* decomposition step of surface-bound cyclic CCHCH₂CH(O)CHCH to cyclic CCHCHCH(O)CHCH plus adsorbed H on Ru(101̄5): rev-vdW-DF2 d(C–H) at the transition state for the bond being cleaved 1.39 Å, transition-state imaginary-mode wavenumber with immobile slab atoms, sign dropped 515 cm^-1, net atomic Bader charges summed over the adsorbate in the transition state -1.02 e, E_ZPE(TS) − E_ZPE(IS) -0.12 eV
* reaction Rh(MeCp)* → Rh(cyclo[C(CH2)CHCHCHCH])* + H* on Rh(111): rev-vdW-DF2 d(C–H) at the transition state for the bond being cleaved 1.53 Å, transition-state imaginary-mode wavenumber with immobile slab atoms, sign dropped 974 cm^-1, net atomic Bader charges summed over the adsorbate in the transition state 0.20 e, E_ZPE(TS) − E_ZPE(IS) -0.17 eV